Ba2ScBiN6 [P4/mmm], +0.8% uniaxial strain along [110] by r2SCAN+SOC → D(E) averaged from about 0.2 eV below to about 0.2 eV above E_F 1.053 states/eV per atom, strain energy per atom 0.140 meV/atom, uniaxial tensile stress (negative in compression) 0.412 GPa
Pd₂Rh₇Ni [C2], +0.8% biaxial strain in the (001) plane by HSE06 → D(E) averaged from about 0.2 eV below to about 0.2 eV above E_F 0.564 states/eV per atom, spin polarisation of the electronic states near the Fermi level -55.68 %, maximum local spin moment 1.454 μB
zirconium disilicide (ZrSi₂) [P6₄22], on the lattice of TaSi2 by HSE12s → D(E) averaged from about 0.2 eV below to about 0.2 eV above E_F 0.320 states/eV per atom
scandium dioxide (ScO₂) [Fm3̄m] by LDA → D(E) averaged from about 0.2 eV below to about 0.2 eV above E_F 0.995 states/eV per atom, average v_F 2.885 10⁵ m/s, total-energy difference E − E_C2/m 350.3 meV/atom